DFT results

## Ge$_5$Si$_5$C$_2$ in P1, arsenic replacing silicon (AsSi) (site 5 of 5), 1 out of 10
GFN1-xTB (tight binding) results
density of states within about 0.4 eV of the Fermi level: 0.252 states/eV per atom

## Nb8Al in Fmmm, neutral Al vacancy, 36-atom cell
HSE06 results
density of states within about 0.4 eV of the Fermi level: 0.888 states/eV per atom

## CaCu4P2 in P42/mnm
PBEsol results
volume: 13.8 Å³ per atom

## YLa$_5$Sb$_6$ in C2/m
vdW-DF3-opt2 results
density of states within about 0.4 eV of the Fermi level: 0.187 states/eV per atom

## GaInMgO$_4$ in Imma, germanium replacing indium (GeIn), 1 out of 4
HSE06 results
remark: doubtful: it includes the strain energy of another functional's geometry
substitution energy: 1.49 eV

## Cu$_2$Ca$_3$O$_5$(010) surface in Immm, thickness t = 7.6 Å
optPBE-vdW results
work function: 4.35 eV

## MgBaF$_4$ in Cmcm, gold replacing magnesium (AuMg), 1 out of 4
MS-B86bl results
net spin moment of the cell: 1 μB
largest spin moment on one atom: 0.610 μB

## Hf$_5$Se$_4$ in I4/m, iodine replacing selenium (ISe), 1 out of 12
r2SCAN results
substitution energy: 1.83 eV

## AlAu$_5$(10$\bar{1}$0) surface in P$\bar{6}$2m, thickness t = 17.2 Å
EAM (force field) results
surface energy: 1.16 J/m²

## Pd$_3$Hf in Pm$\bar{3}$m, titanium replacing hafnium (TiHf), 1 out of 8
vdW-DF2 results
remark: doubtful
spin polarisation near the Fermi level: 37.77 %
net spin moment of the cell: 0.896 μB
largest spin moment on one atom: 0.779 μB

## Cu$_3$Bi$_2$YO$_6$ in C2/m
SevenNet-0+D3(BJ) (machine-learned potential) results
volume: 16.6 Å³ per atom

## SnKFBr$_2$ in P2$_1$/m, isolated sheet, 2L
PET-MAD-S 1.6+D3(BJ) (machine-learned potential) results
cleavage energy: 0.27 J/m²

## MoBe$_{12}$ in I4/mmm
r2SCAN results
density of states within about 0.4 eV of the Fermi level: 0.150 states/eV per atom

## In$_5$P$_4$As in I$\bar{4}$
PBEsol results
hole mass (harmonic mean over directions): 0.083 m_e
shear modulus (Hill average): 31.54 GPa
Young's modulus (Hill average): 81.57 GPa
elastic constant C11: 100.8 GPa
elastic constant C12: 44.21 GPa

## Sc$_2$Mg$_3$SiO$_8$ in Cm, neutral missing magnesium atom (VMg) (site 2 of 3), 28-atom supercell, elemental reference states
N12 results
remark: doubtful: it includes the strain energy of another functional's geometry
defect formation energy: 8.44 eV

## Al$_8$P$_5$Sb$_3$ in Amm2, sulfur replacing phosphorus (SP) (site 1 of 4), 1 out of 20
r²SCAN+SOC results
remark: doubtful: it includes the strain energy of another functional's geometry
substitution energy: 0.42 eV

## SrNiGe3 in I4mm, (100) surface, 6.5 Å film
HSE06 results
computed band gap: 0.00 eV

## Ba5Se4Te in Immm, (100) surface, 9.4 Å film
r²SCAN+D3(BJ)-ATM results
remark: doubtful: it includes the strain energy of another functional's geometry
surface energy: 0.71 J/m²

## InHf$_4$Te$_8$ in R$\bar{3}$m, neutral indium self-interstitial (In$_\text{i}$), 26-atom supercell, elemental reference states
HSE06 results
remark: doubtful: it includes the strain energy of another functional's geometry
defect formation energy: 0.63 eV

## PbSnPo2 in R-3m
HISS results
computed smallest direct gap: 0.320 eV

## Cr$_3$GeC in Cmcm, gallium replacing germanium (GaGe), 1 out of 6
r2SCAN results
remark: doubtful: the cell isn't fully relaxed
density of states within about 0.4 eV of the Fermi level: 0.581 states/eV per atom
spin polarisation near the Fermi level: 7.13 %
net spin moment of the cell: 17.68 μB
largest spin moment on one atom: 2.103 μB

## CdCaCs$_2$I$_6$, (10$\bar{1}$0)-oriented film, thickness ≈ 7 Å, Cl substituted for the outermost I
r2SCAN results
computed band gap: 3.35 eV

## TiGe in Cmcm
r²SCAN+SOC results
remark: doubtful: it includes the strain energy of another functional's geometry
energy of formation: -0.63 eV per atom

## YWN3 in Ama2, (100) surface, 3.7 Å film
r²SCAN+SOC results
ionization potential: 4.41 eV

## RhIrTi$_4$ in P4/mmm, neutral missing titanium atom (VTi) (next to 1 Ir, 4 Rh and 9 Ti), 24-atom supercell, elemental reference states
HSE06 results
remark: doubtful: it includes the strain energy of another functional's geometry
defect formation energy: 3.91 eV

## AlGa$_3$In$_2$Sb$_6$ in Pm, neutral missing gallium atom (VGa) (site 2 of 3), calculated in a cell of 24 atoms
r2SCAN results
mean outward shift of the defect site's first shell of neighbours: -0.183 Å
largest shift of a host atom: 0.310 Å

## Nb$_2$Se$_3$Te in P$\bar{6}$m2, arsenic replacing tellurium (AsTe), 1 out of 6
HSE06+D3(BJ) results
remark: doubtful: it includes the strain energy of another functional's geometry
substitution energy: 0.74 eV

## Nb$_8$Ti in I4/mmm, molybdenum replacing niobium (MoNb) (next to 6 Nb and 2 Ti), 1 out of 24
r2SCAN results
density of states within about 0.4 eV of the Fermi level: 1.372 states/eV per atom

## CsKIn2Pb2 in P4mm, Sr substituting for K, 1 in 4
HLE17 results
remark: doubtful
density of states within about 0.4 eV of the Fermi level: 0.240 states/eV per atom

## Y2IrSi2 in C2/m, Mn substituting for Ir, 1 in 6
v2-sregTM results
density of states within about 0.4 eV of the Fermi level: 0.603 states/eV per atom

## AgBa$_2$SbO$_6$ in I4/m
r2SCAN results
energy of formation: -1.90 eV per atom

## Ga$_3$P$_2$As in P6$_3$mc, neutral missing phosphorus atom (VP) (site 1 of 2), calculated in a cell of 36 atoms
HSE06 results
computed gap between filled and empty levels: 0.000 eV
largest spin moment on one atom: 0.122 μB